PBEsol predicts that Pb2RuTaO6 [P4/mmm] (+2% equibiaxial strain in (110), other strain components zero) has a density of states within about 0.2 eV of the Fermi level of 0.289 states/eV per atom, a spin polarisation near the Fermi level of -48.13 %, a largest spin moment on one atom of 0.592 μB, an energy relative to the unstrained cell of 12.18 meV/atom and a mean in-plane stress, positive in tension of 7.827 GPa.
DD-r²SCANH gives ZnAl2SnO6 [R3] (ordered R3 structure with 77% unlike-atom pairs) a calculated band gap of 6.06 eV.